DFT results

TlTmSe2 (R-3m), (10-14) surface, ending in Se over TlTm / r2SCAN+rVV10 (remark: 4f levels left out) / mean of the two principal surface stresses (tension positive) 0.5 N/m
Fe2Al3 (103) surface (I4/mmm, #139), a half layer of Al termination above Fe / DFT-r2SCAN / mean of the two principal surface stresses (tension positive) 1.2 N/m
TlCu4S3 (101) surface (P4/mmm, #123), a half layer of Tl termination above Cu / DFT-r2SCAN / mean of the two principal surface stresses (tension positive) 0.0 N/m
C16H14CaN2O4 (11-1) surface (C2/c, #15), O (out of COH2) termination above H, a half layer of H, CH2 (out of COH2) and C3OH / r2SCAN+rVV10 / mean of the two principal surface stresses (tension positive) 0.2 N/m
LaPtSn3 (131) surface (Cmmm, #65), PtSn3 termination above 2 La / DFT-r2SCAN / mean of the two principal surface stresses (tension positive) 0.2 N/m
Y7Ru2Te2 (010) surface (Imm2, #44), a half layer of YTe2 termination above Y / DFT-r2SCAN / mean of the two principal surface stresses (tension positive) 0.2 N/m
YGa (Cmcm), (010) surface, ending in Y over Ga / DFT-r2SCAN / mean of the two principal surface stresses (tension positive) 1.0 N/m
Mg6Pd (001) surface (Cmcm, #63), a half layer of Mg termination above Mg / DFT-r2SCAN / mean of the two principal surface stresses (tension positive) 1.1 N/m
base-centered orthorhombic (BCO) nickel titanium (021) surface, Ni termination above Ti / DFT-r2SCAN / mean of the two principal surface stresses (tension positive) 1.4 N/m
Ba3Nb5O15 (P4/mbm), (100) surface, ending in O (out of NbO2) over NbO / DFT-r2SCAN / mean of the two principal surface stresses (tension positive) 0.0 N/m
hexagonal Sb2Te (P-3m1), (01-12) surface, ending in Sb over Sb and Te / r2SCAN+rVV10 / mean of the two principal surface stresses (tension positive) 0.4 N/m
alpha-Ta2C (P-3m1), (10-10) surface, ending in Ta over C / DFT-r2SCAN / mean of the two principal surface stresses (tension positive) 2.9 N/m
SrSn2Se3 (001) surface (Immm, #71), SnSe termination above SrSe / r2SCAN+rVV10 / mean of the two principal surface stresses (tension positive) -0.8 N/m
layered LiRhO2 (R-3m), (0001) surface, ending in half a plane of Li over O / DFT-r2SCAN / mean of the two principal surface stresses (tension positive) -0.8 N/m
CsGdS2 (0001) surface (R-3m, #166), a half layer of Cs termination above S / r2SCAN+rVV10 / mean of the two principal surface stresses (tension positive) 0.2 N/m
lautite (CuAsS) (Pnma, #62), (201) slab, Cu termination above As / DFT-r2SCAN / mean of the two principal surface stresses (tension positive) 0.4 N/m